HfCl4 adsorbed on a full inhibitor layer of N,N-dimethylaniline (bound by PhNMe2 → C8H10N* + ½ H2; 2.0 per nm²), less one molecule per cell, on bare W(110) (1.48 nm² cell) was studied in r²SCAN+rVV10, where its shortest chlorine–tungsten distance, from the molecule to the surface equals 2.62 Å, its shortest hafnium–tungsten distance, from the molecule to the surface equals 2.62 Å, its h(Hf) of the precursor above the uppermost heavy atom of the unperturbed layer equals -0.9 Å and its Bader charge of the adsorbate equals -0.90 e.